[HSE12] LiYPo2 (space group R-3m), (11-20) surface, 13.1 Å film: valence band maximum below the vacuum level = 5.16 eV